1. CoPt₄Ni₃Si₈ (Pm), neutral Co on the Pt site (CoPt) (site 4 of 4), supercell size: 32 atoms: DFT-r2SCAN average outward movement of the atoms coordinating the defect site -0.076 Å, maximum host-atom displacement 0.121 Å